Simulation summary

cubic Y$_{2}$O$_{3}$ (space group Ia-3), fluorine diffusing interstitially, path: the lowest for long-range travel, charge -1 / r2SCAN (remark: a rival form or path lies close; not checked against measurements) / energy barrier to migration with the cell volume changed hydrostatically by -1.5% 1.925 eV / energy barrier to migration with the cell volume changed hydrostatically by +1.5% 1.849 eV / migration energy at -2% biaxial strain in the (001) plane for the most favorable orientation 1.767 eV / migration energy at +2% biaxial strain in the (001) plane for the most favorable orientation 1.711 eV / lowest migration barrier over all orientations with uniaxial stress along [110] giving -1% strain 1.864 eV / lowest migration barrier over all orientations with uniaxial stress along [110] giving +1% strain 1.827 eV
HfSiO4 (space group I41/amd), F migration by the interstitial mechanism, path: the lowest for long-range travel along one line, charge +1 / r2SCAN (remark: a rival form or path lies close; not checked against measurements) / energy barrier to migration with the cell volume changed hydrostatically by -1.5% 1.616 eV / energy barrier to migration with the cell volume changed hydrostatically by +1.5% 1.803 eV / hopping barrier for (001) biaxial strain of -2% 1.649 eV / hopping barrier for (001) biaxial strain of +2% 1.779 eV / lowest migration barrier over all orientations with uniaxial stress along [100] giving -1% strain 1.710 eV / lowest migration barrier over all orientations with uniaxial stress along [100] giving +1% strain 1.742 eV
MnP-type NiSi (space group Pnma), diffusion of the Co$_{\mathrm{Ni}}$-V$_{\mathrm{Ni}}$ complex, path: the lowest for long-range travel along one line / PBEsol (remark: a rival form or path lies close; not checked against measurements) / energy barrier to migration with the cell volume changed hydrostatically by -1.5% 2.595 eV / energy barrier to migration with the cell volume changed hydrostatically by +1.5% 2.549 eV / hopping barrier for (001) biaxial strain of -2% 2.766 eV / hopping barrier for (001) biaxial strain of +2% 2.291 eV / E$_{m}$ under [100] uniaxial stress at -1% strain 2.622 eV / E$_{m}$ under [100] uniaxial stress at +1% strain 2.524 eV
wurtzite GaN (space group P63mc), Ag migration by the interstitial mechanism, path: the lowest for long-range travel within one plane, charge +1 / r2SCAN (remark: a rival form or path lies close; not checked against measurements) / energy barrier to migration with the cell volume changed hydrostatically by -1.5% 0.317 eV / energy barrier to migration with the cell volume changed hydrostatically by +1.5% 0.309 eV / hopping barrier for (001) biaxial strain of -2% 0.472 eV / hopping barrier for (001) biaxial strain of +2% 0.235 eV / lowest migration barrier over all orientations with uniaxial stress along [100] giving -1% strain 0.332 eV / lowest migration barrier over all orientations with uniaxial stress along [100] giving +1% strain 0.294 eV
baddeleyite-type HfO$_{2}$, cobalt diffusing interstitially, path: the lowest for long-range travel within one plane, charge 0 / r2SCAN (remark: a rival form or path lies close; the supercell may bias an open shell's anisotropy; not checked against measurements) / energy barrier to migration with the cell volume changed hydrostatically by -1.5% 2.301 eV / energy barrier to migration with the cell volume changed hydrostatically by +1.5% 1.988 eV / hopping barrier for (001) biaxial strain of -2% 2.397 eV / hopping barrier for (001) biaxial strain of +2% 1.918 eV / E$_{m}$ under [100] uniaxial stress at -1% strain 2.181 eV / E$_{m}$ under [100] uniaxial stress at +1% strain 2.091 eV
α-quartz SiO2 (space group P3221), P migration by the interstitial mechanism, path: the lowest for long-range travel along one line, charge -1 / r2SCAN (remark: a rival form or path lies close; not checked against measurements) / energy barrier to migration with the cell volume changed hydrostatically by -1.5% 1.290 eV / energy barrier to migration with the cell volume changed hydrostatically by +1.5% 1.415 eV / hopping barrier for (001) biaxial strain of -2% 1.208 eV / hopping barrier for (001) biaxial strain of +2% 1.528 eV / lowest migration barrier over all orientations with uniaxial stress along [100] giving -1% strain 1.331 eV / lowest migration barrier over all orientations with uniaxial stress along [100] giving +1% strain 1.412 eV
wurtzite BeO (space group P63mc), F migration by the interstitial mechanism, path: the lowest for long-range travel within one plane, charge -1 / r2SCAN (remark: a rival form or path lies close; not checked against measurements) / energy barrier to migration with the cell volume changed hydrostatically by -1.5% 0.561 eV / energy barrier to migration with the cell volume changed hydrostatically by +1.5% 0.490 eV / hopping barrier for (001) biaxial strain of -2% 0.346 eV / hopping barrier for (001) biaxial strain of +2% 0.671 eV / lowest migration barrier over all orientations with uniaxial stress along [100] giving -1% strain 0.489 eV / lowest migration barrier over all orientations with uniaxial stress along [100] giving +1% strain 0.553 eV
tetragonal GeO$_{2}$, nitrogen diffusing interstitially, path: the lowest for long-range travel, charge +1 / r2SCAN (remark: not checked against measurements) / energy barrier to migration with the cell volume changed hydrostatically by -1.5% 0.850 eV / energy barrier to migration with the cell volume changed hydrostatically by +1.5% 0.862 eV / hopping barrier for (001) biaxial strain of -2% 0.953 eV / hopping barrier for (001) biaxial strain of +2% 0.744 eV / lowest migration barrier over all orientations with uniaxial stress along [100] giving -1% strain 0.835 eV / lowest migration barrier over all orientations with uniaxial stress along [100] giving +1% strain 0.807 eV
cubic TaC, boron diffusing interstitially, path: the lowest for long-range travel / PBEsol (remark: a rival form or path lies close; not checked against measurements) / energy barrier to migration with the cell volume changed hydrostatically by -1.5% 1.579 eV / energy barrier to migration with the cell volume changed hydrostatically by +1.5% 1.407 eV / migration energy at +2% biaxial strain in the (001) plane for the most favorable orientation 1.117 eV / lowest migration barrier over all orientations with uniaxial stress along [100] giving -1% strain 1.420 eV / lowest migration barrier over all orientations with uniaxial stress along [100] giving +1% strain 1.391 eV
C (space group Fd-3m), S migration by the interstitial mechanism, path: the lowest for long-range travel, charge 0 / r2SCAN (remark: a rival form or path lies close; this method missed its lab check) / energy barrier to migration with the cell volume changed hydrostatically by -1.5% 4.064 eV / energy barrier to migration with the cell volume changed hydrostatically by +1.5% 3.951 eV / migration energy at -2% biaxial strain in the (001) plane for the most favorable orientation 5.129 eV / migration energy at +2% biaxial strain in the (001) plane for the most favorable orientation 4.251 eV / lowest migration barrier over all orientations with uniaxial stress along [110] giving -1% strain 4.113 eV / lowest migration barrier over all orientations with uniaxial stress along [110] giving +1% strain 3.946 eV
face-centered cubic Au, diffusion of the Al$_{\mathrm{Au}}$-V$_{\mathrm{Au}}$ complex, path: the lowest for long-range travel / PBEsol (remark: a rival form or path lies close; this method missed its lab check) / energy barrier to migration with the cell volume changed hydrostatically by -1.5% 0.505 eV / energy barrier to migration with the cell volume changed hydrostatically by +1.5% 0.409 eV / migration energy at -2% biaxial strain in the (111) plane for the most favorable orientation 0.467 eV / migration energy at +2% biaxial strain in the (111) plane for the most favorable orientation 0.407 eV / lowest migration barrier over all orientations with uniaxial stress along [100] giving -1% strain 0.447 eV / lowest migration barrier over all orientations with uniaxial stress along [100] giving +1% strain 0.425 eV
fluorite-type CoSi2 (space group Fm-3m), Zn migration by the vacancy mechanism, path: the lowest for long-range travel, on Co's site, paired with a vacancy of Co / PBEsol (remark: not checked against measurements) / energy barrier to migration with the cell volume changed hydrostatically by -1.5% 2.991 eV / energy barrier to migration with the cell volume changed hydrostatically by +1.5% 2.767 eV / migration energy at -2% biaxial strain in the (001) plane for the most favorable orientation 2.922 eV / migration energy at +2% biaxial strain in the (001) plane for the most favorable orientation 2.766 eV / lowest migration barrier over all orientations with uniaxial stress along [100] giving -1% strain 2.884 eV / lowest migration barrier over all orientations with uniaxial stress along [100] giving +1% strain 2.835 eV
face-centered cubic Rh, diffusion of the Co$_{\mathrm{Rh}}$-V$_{\mathrm{Rh}}$ complex, path: the lowest for long-range travel / PBEsol (remark: this method missed its lab check) / energy barrier to migration with the cell volume changed hydrostatically by -1.5% 1.739 eV / energy barrier to migration with the cell volume changed hydrostatically by +1.5% 1.621 eV / migration energy at -2% biaxial strain in the (111) plane for the most favorable orientation 1.762 eV / migration energy at +2% biaxial strain in the (111) plane for the most favorable orientation 1.521 eV / lowest migration barrier over all orientations with uniaxial stress along [100] giving -1% strain 1.653 eV / lowest migration barrier over all orientations with uniaxial stress along [100] giving +1% strain 1.574 eV
cubic Nb (space group Im-3m), diffusion of the W$_{\mathrm{Nb}}$-V$_{\mathrm{Nb}}$ complex, path: the lowest for long-range travel / PBEsol (remark: this method makes the host too soft in shear; a rival form or path lies close; an unconfirmed saddle; this method missed its lab check) / energy barrier to migration with the cell volume changed hydrostatically by -1.5% 1.294 eV / energy barrier to migration with the cell volume changed hydrostatically by +1.5% 1.300 eV / migration energy at -2% biaxial strain in the (110) plane for the most favorable orientation 1.200 eV / migration energy at +2% biaxial strain in the (110) plane for the most favorable orientation 1.221 eV / lowest migration barrier over all orientations with uniaxial stress along [100] giving -1% strain 1.284 eV / lowest migration barrier over all orientations with uniaxial stress along [100] giving +1% strain 1.286 eV
monoclinic InGaZnO$_{4}$ (space group P2/m), sodium diffusing interstitially, with its cations ordered, path: the lowest for long-range travel along one line, charge +1 / r2SCAN (remark: a rival form or path lies close; not checked against measurements) / energy barrier to migration with the cell volume changed hydrostatically by -1.5% 0.878 eV / energy barrier to migration with the cell volume changed hydrostatically by +1.5% 0.692 eV / hopping barrier for (001) biaxial strain of -2% 0.714 eV / hopping barrier for (001) biaxial strain of +2% 0.929 eV / E$_{m}$ under [100] uniaxial stress at -1% strain 0.822 eV / E$_{m}$ under [100] uniaxial stress at +1% strain 0.740 eV
β-Si$_{3}$N$_{4}$, diffusion of the As$_{\mathrm{N}}$-V$_{\mathrm{N}}$ complex, path: the lowest for long-range travel along one line, charge +1 / r2SCAN (remark: not checked against measurements) / energy barrier to migration with the cell volume changed hydrostatically by -1.5% 4.935 eV / energy barrier to migration with the cell volume changed hydrostatically by +1.5% 4.825 eV / hopping barrier for (001) biaxial strain of +2% 4.759 eV / lowest migration barrier over all orientations with uniaxial stress along [100] giving -1% strain 4.937 eV / lowest migration barrier over all orientations with uniaxial stress along [100] giving +1% strain 4.966 eV
monoclinic ZrO2 (space group P21/c), Pd migration by the interstitial mechanism, path: the lowest for long-range travel within one plane, charge 0 / r2SCAN (remark: a rival form or path lies close; not checked against measurements) / energy barrier to migration with the cell volume changed hydrostatically by -1.5% 2.543 eV / energy barrier to migration with the cell volume changed hydrostatically by +1.5% 2.184 eV / hopping barrier for (001) biaxial strain of -2% 2.520 eV / hopping barrier for (001) biaxial strain of +2% 2.072 eV / E$_{m}$ under [100] uniaxial stress at -1% strain 2.402 eV / E$_{m}$ under [100] uniaxial stress at +1% strain 2.333 eV
rock salt TiN (space group Fm-3m), diffusion of the Cu$_{\mathrm{Ti}}$-V$_{\mathrm{Ti}}$ complex, path: the lowest for long-range travel / PBEsol (remark: a rival form or path lies close; not checked against measurements) / energy barrier to migration with the cell volume changed hydrostatically by -1.5% 3.199 eV / energy barrier to migration with the cell volume changed hydrostatically by +1.5% 2.831 eV / migration energy at -2% biaxial strain in the (001) plane for the most favorable orientation 3.388 eV / migration energy at +2% biaxial strain in the (001) plane for the most favorable orientation 2.701 eV / lowest migration barrier over all orientations with uniaxial stress along [100] giving -1% strain 3.133 eV / lowest migration barrier over all orientations with uniaxial stress along [100] giving +1% strain 2.932 eV
diamond cubic Si (space group Fd-3m), La migration by the interstitial mechanism, path: the lowest for long-range travel, charge +3 / r2SCAN (remark: a change of spin could lower the barrier; this method missed its lab check) / energy barrier to migration with the cell volume changed hydrostatically by -1.5% 0.860 eV / energy barrier to migration with the cell volume changed hydrostatically by +1.5% 0.857 eV / migration energy at -2% biaxial strain in the (001) plane for the most favorable orientation 0.795 eV / migration energy at +2% biaxial strain in the (001) plane for the most favorable orientation 0.744 eV / lowest migration barrier over all orientations with uniaxial stress along [110] giving -1% strain 0.808 eV / lowest migration barrier over all orientations with uniaxial stress along [110] giving +1% strain 0.763 eV
fcc Ir (space group Fm-3m), diffusion of the In$_{\mathrm{Ir}}$-V$_{\mathrm{Ir}}$ complex, path: the lowest for long-range travel / PBEsol (remark: this method missed its lab check) / energy barrier to migration with the cell volume changed hydrostatically by -1.5% 3.071 eV / energy barrier to migration with the cell volume changed hydrostatically by +1.5% 2.832 eV / migration energy at -2% biaxial strain in the (111) plane for the most favorable orientation 3.066 eV / migration energy at +2% biaxial strain in the (111) plane for the most favorable orientation 2.646 eV / lowest migration barrier over all orientations with uniaxial stress along [100] giving -1% strain 2.888 eV / lowest migration barrier over all orientations with uniaxial stress along [100] giving +1% strain 2.784 eV
alpha-Ti, diffusion of the Re$_{\mathrm{Ti}}$-V$_{\mathrm{Ti}}$ complex, path: the lowest for long-range travel within one plane / PBEsol (remark: a rival form or path lies close; this method missed its lab check) / energy barrier to migration with the cell volume changed hydrostatically by -1.5% 0.755 eV / energy barrier to migration with the cell volume changed hydrostatically by +1.5% 0.772 eV / hopping barrier for (001) biaxial strain of -2% 0.745 eV / hopping barrier for (001) biaxial strain of +2% 0.754 eV / lowest migration barrier over all orientations with uniaxial stress along [100] giving -1% strain 0.778 eV / lowest migration barrier over all orientations with uniaxial stress along [100] giving +1% strain 0.859 eV
cubic Sc$_{2}$O$_{3}$, carbon diffusing interstitially, path: the lowest for long-range travel, charge +4 / r2SCAN (remark: a rival form or path lies close; not checked against measurements) / energy barrier to migration with the cell volume changed hydrostatically by -1.5% 1.919 eV / energy barrier to migration with the cell volume changed hydrostatically by +1.5% 1.956 eV / migration energy at -2% biaxial strain in the (001) plane for the most favorable orientation 1.780 eV / migration energy at +2% biaxial strain in the (001) plane for the most favorable orientation 1.757 eV / lowest migration barrier over all orientations with uniaxial stress along [110] giving -1% strain 1.888 eV / lowest migration barrier over all orientations with uniaxial stress along [110] giving +1% strain 1.934 eV
4H-SiC, ruthenium diffusing interstitially, path: the lowest for long-range travel within one plane, charge 0 / r2SCAN (remark: a rival form or path lies close; not checked against measurements) / energy barrier to migration with the cell volume changed hydrostatically by -1.5% 1.694 eV / energy barrier to migration with the cell volume changed hydrostatically by +1.5% 1.519 eV / hopping barrier for (001) biaxial strain of +2% 1.031 eV / lowest migration barrier over all orientations with uniaxial stress along [100] giving -1% strain 1.566 eV / lowest migration barrier over all orientations with uniaxial stress along [100] giving +1% strain 1.409 eV
w-AlN, zinc diffusing interstitially, path: the lowest for long-range travel within one plane, charge +2 / r2SCAN (remark: a rival form or path lies close; not checked against measurements) / energy barrier to migration with the cell volume changed hydrostatically by -1.5% 0.866 eV / energy barrier to migration with the cell volume changed hydrostatically by +1.5% 0.744 eV / hopping barrier for (001) biaxial strain of -2% 0.693 eV / hopping barrier for (001) biaxial strain of +2% 0.888 eV / lowest migration barrier over all orientations with uniaxial stress along [100] giving -1% strain 0.799 eV / lowest migration barrier over all orientations with uniaxial stress along [100] giving +1% strain 0.828 eV